PBEsol predicts that Sb substituting for Se in CdSeO3 (space group Pnma) (25% Sb) has a calculated largest energy gap near the Fermi level of 2.015 eV and a calculated energy gap between occupied and unoccupied states of 0.152 eV. PBE predicts that ZrN (space group P63/mmc) has an electronic DOS in a window of about ±0.2 eV centered on the Fermi energy of 0.303 states/eV per atom.